C2H10O3S (space group P21/c) by r2SCAN+rVV10 -> electric field gradient Vzz at S -20.4 ×10²¹ V/m², S quadrupolar asymmetry parameter ηQ 0.42, magnitude of e²qQ/h at the S site 34.3 MHz, max. NQR freq. (S) 17.6 MHz
NiIr2Cu (space group P4mm, #99) by r2SCAN meta-GGA -> ρλ along the worst axis 10.9 ×10⁻¹⁶ Ω m², spin polarisation of the current 3 %
RbK2US4 (space group P2/m, #10) by r2SCAN+rVV10 -> dNN(U–S) 2.51 Å, dNN(K–S) 3.05 Å, dNN(Rb–S) 3.17 Å
ThGa2 (space group I41/amd, #141) by r2SCAN meta-GGA -> ρλ along the worst axis 84.3 ×10⁻¹⁶ Ω m²